Computed values

Compound  Case  Method  Remark  Result
interstitial H near the interfaces of the Si(001)/SiO2/Hf0.5Zr0.5O2 stack  0.7 Å into the amorphous SiO2 from interface 2, the first interface of SiO2 with Hf0.5Zr0.5O2, bonded to 1 O at charge +1, bonded to 1 Hf + 1 Zr at charge -1  HISS  one site in one model; the H stays a proton, with its electrons on the stack's own atoms; its depth differs with its charge; the same calculation in HSE06 missed its lab check  effective correlation energy U (charge 0) -2.24 eV
near-interface oxygen vacancy in a-La2O3/a-HfO2  d = 0.5 Å from interface 1 into a-HfO2, first shell 2 Hf / 2 La  HISS  one site in one model; a lower structure may be missing; the same calculation in HSE06 missed its lab check  effective correlation energy U (charge +1) 0.09 eV
Ga_Al defect near the Al2O3-on-Al0.25Ga0.75N(0001) interface  interface 1 between Al0.25Ga0.75N (Ga face, (0001)) and amorphous Al2O3, 4.8 Å into the Al2O3, 4 O nearest neighbours  TASK  one site in one model; the same calculation in HSE06 missed its lab check  effective correlation energy U (charge -1) -0.32 eV
interstitial In near the interface of amorphous Al2O3 on amorphous InGaZn4O7  4.5 Å into the amorphous Al2O3 from interface 2, bonded to 6 O at charge +3, bonded to 1 Al + 1 O at charge +1  HSE06  one site in one model; this method missed its lab check  effective correlation energy U (charge +2) -1.08 eV
interstitial C atom near the interface of a Si4O5N2 layer on Si(001)  0.7 Å into the Si from interface 2, bonded to 1 H + 3 Si at charge +2, bonded to 3 Si at charge -2  TASK  one site in one model; the defect moves or rebonds away from this site; the same calculation in HSE06 missed its lab check  effective correlation energy U (charge +1) -0.35 eV
B_Si defect near the polar-face SiO2/4H-SiC interface  4H-SiC(000-1)/SiO2, C face, interface 2, 1.5 Å inside the SiC, site coordination 4 C  TASK  one site in one model; the same calculation in HSE06 missed its lab check  effective correlation energy U (charge 0) 0.23 eV
Ga_Si near the interface of the SiO2-capped polar faces of Al0.25Ga0.75N  a-SiO2/Al0.25Ga0.75N(000-1) N-face, interface 2, 1.2 Å into the a-SiO2, site bonded to 1 N and 3 O  HSE06  one site in one model; includes a wider rearrangement of the stack; involves a charge at which the stack's own anions bond to each other; this method missed its lab check  effective correlation energy U (charge 0) -1.51 eV
gallium vacancy near the interface of Al2O3 with the As-terminated (001) surface of In0.5Ga0.5As  site 2.4 Å inside In0.5Ga0.5As from interface 1, where the upper (001) face of In0.5Ga0.5As, terminated by As, meets Al2O3, with 4 As nearest neighbours  TASK  one site in one model; includes a wider rearrangement of the stack; the carrier is trapped on other atoms nearby; not converged with the cell's size; a lower state of another sort isn't counted; the same calculation in HSE06 missed its lab check  effective correlation energy U (charge -1) 1.45 eV
interstitial O near the interface of SiO2 on Si0.5Ge0.5(001) strained to Si  0.9 Å into Si0.5Ge0.5 from interface 2, bonded to 1 Ge + 1 Si at charge 0 and to 2 Si at charge -2  r2SCAN  one site in one model; its rebonding leaves an atom further out short of a bond; its depth differs with its charge; the same calculation in HSE06 missed its lab check  effective correlation energy U (charge -1) -0.61 eV
N on Si's site near the interface of pseudomorphic Si0.75Ge0.25 on Si(001)  d = 2.4 Å from interface 1 into Si0.75Ge0.25, NN: 4 Si  HSE06  one site in one model; this method missed its lab check  effective correlation energy U (charge 0) 0.43 eV
V_Ga near the HfO2/GaN(0001) interface  6.1 Å into the GaN from interface 1 (Ga-face (0001) GaN against HfO2), site bonded to 4 N  HISS  one site in one model; not converged with the cell's size; the same calculation in HSE06 missed its lab check  effective correlation energy U (charge -2) -0.04 eV
interstitial O near the interface of amorphous HfO2 on amorphous Al2O3  0.1 Å into the amorphous Al2O3 from interface 2, bonded to 1 Al + 2 Hf + 1 O at charge 0, bonded to 1 Al + 2 Hf at charge -2  TASK  one site in one model; not converged with the cell's size; the same calculation in HSE06 missed its lab check  effective correlation energy U (charge -1) -0.36 eV
interstitial H atom near the interface of a GeO2 layer on Ge(111)  bonded to 1 Ge (charge +1) or 1 Ge (charge -1), 2.9 Å into Ge from interface 1  HSE06  one site in one model; its depth differs with its charge; this method missed its lab check  effective correlation energy U (charge 0) 0.00 eV
O vacancy in the interfacial region of orthorhombic HfO2(100) on amorphous SiO2  layer: amorphous SiO2, distance from interface 2: 2.1 Å, bonded atoms: 2 Si  HISS  one site in one model; not converged with the cell's size; the same calculation in HSE06 missed its lab check  effective correlation energy U (charge +1) -1.89 eV
Si dangling-bond site (neighbours: two O, one Ge) near the SiO2-on-Ge(001) interface  d_int = 1.1 Å (in a-SiO2, from interface #2)  HISS  one site in one model; a nearby site is lower; a lower state of another sort isn't counted; the same calculation in HSE06 missed its lab check  effective correlation energy U (charge 0) -0.03 eV
near-interfacial H_i defect in a heterostructure of HfO2/SiO2 on Si0.75Ge0.25(001) epitaxially strained to Si  1.4 Å into the amorphous SiO2 from interface 4, the lower (001) face of Si0.75Ge0.25 against SiO2, bonded to 1 Si at charge +1, bonded to 1 Si at charge -1  r2SCAN  one site in one model; its rebonding leaves an atom further out short of a bond; the same calculation in HSE06 missed its lab check  effective correlation energy U (charge 0) 0.46 eV
N_O near the interface of the SiO2-capped polar faces of GaN  a-SiO2/GaN(0001) Ga-face, interface 1, 0.7 Å into the a-SiO2, site bonded to 2 Ga and 1 Si  r2SCAN  one site in one model; the same calculation in HSE06 missed its lab check  effective correlation energy U (charge 0) 1.32 eV
interstitial O atom near the interface of a HfO2 layer on Ge(001)  1.1 Å into the Ge from interface 1, the upper (001) face of Ge against HfO2, bonded to 2 Ge at charge +2, bonded to 1 Ge + 1 Hf at charge -2  TASK  one site in one model; includes a wider rearrangement of the stack; not converged with the cell's size; the same calculation in HSE06 missed its lab check  effective correlation energy U (charge +1) -1.28 eV
indium interstitial close to the amorphous Al2O3/amorphous InGa3Zn2O8 interface  4.9 Å deep in the amorphous Al2O3 measured from interface #2, number of O bonds 5 for charge +3 e and 2 for charge +1 e  HSE06  one site in one model; includes a wider rearrangement of the stack; the defect moves or rebonds away from this site; this method missed its lab check  effective correlation energy U (charge +2) -0.25 eV
nitrogen on the oxygen site near the interface of a-HfO2 on a-In3GaZn2O8  d = 2.6 Å from interface 1 into a-In3GaZn2O8, first shell 3 In / 1 Zn  r2SCAN  one site in one model; includes a wider rearrangement of the stack; the same calculation in HSE06 missed its lab check  effective correlation energy U (charge +1) -0.16 eV; effective correlation energy U (charge 0) -0.01 eV
H interstitial defect in the vicinity of the orthorhombic Hf0.5Zr0.5O2(100)/a-Al2O3 interface  d = 1.4 Å from interface 1 into a-Al2O3, bonding: 1 O (q = +1), 1 Hf + 1 Zr (q = -1)  HSE06  one site in one model; the H stays a proton, with its electrons on the stack's own atoms; its depth differs with its charge; this method missed its lab check  effective correlation energy U (charge 0) -1.90 eV
Ga vacancy point defect near the junction of GaN(0001) and Al0.25Ga0.75N lattice-coherent with it in the plane  GaN (000-1) N-face against Al0.25Ga0.75N, interface 2, 6.1 Å into Al0.25Ga0.75N, site bonded to 4 N  HISS  one site in one model; the defect moves or rebonds away from this site; includes a wider rearrangement of the stack; a broken-symmetry spin state; the same calculation in HSE06 missed its lab check  effective correlation energy U (charge +1) 1.06 eV
phosphorus vacancy near the interface of Al2O3 with the In-terminated (001) surface of InP  interface 1, upper (001) surface of InP, cation-terminated, adjoining Al2O3: site 2.0 Å within InP, bonded to 4 In  HSE06  one site in one model; includes a wider rearrangement of the stack; this method missed its lab check  effective correlation energy U (charge +2) -1.18 eV
magnesium on the gallium site near the interface of a-HfO2 on a-InGa3Zn2O8  layer: amorphous InGa3Zn2O8, distance from interface 2: 0.5 Å, bonded atoms: 4 O  TASK  one site in one model; involves a charge at which the stack's own anions bond to each other; the same calculation in HSE06 missed its lab check  effective correlation energy U (charge 0) -0.53 eV